DFT results

When triclinic C$_6$H$_7$FO$_3$ [P1, triclinic] (at 4 GPa) is calculated with r²SCAN+D3(BJ), the electron effective mass is 1.90 mₑ.
When triclinic C$_8$H$_6$F$_4$ [P$\bar{1}$, triclinic] is calculated with HSE06+D3(BJ) (remark: doubtful), the electron effective mass is 2.18 mₑ.
We ran vdW-DF-cx on C6H6S6 [P21/c] (at 3 GPa) and found that its electron effective mass is 1.39 mₑ.
We ran PBEsol+D3(BJ) on Cs2InBr5 [P4/mmm] and found that its electron effective mass is 0.54 mₑ.
When orthorhombic ordered Mg$_{0.5}$Hg$_{0.5}$Te [Pmn2$_1$, orthorhombic] (+0.75% uniaxial strain along [010]) is calculated with GGA-PBEsol, the electron effective mass is 0.07 mₑ.
When wurtzite cadmium telluride is calculated with GGA-PBEsol, the electron effective mass is 0.06 mₑ. As measured, CdTe (zincblende, F-43m) has an electron mass of 0.11 m_e (300 K).
When triclinic Be$_2$SnGePAs$_3$ [P1, triclinic] is calculated with GGA-PBEsol, the electron effective mass is 0.30 mₑ.
When H3PO4 [Cm] (at 1 GPa) is calculated with mTASK, the electron effective mass is 0.56 mₑ.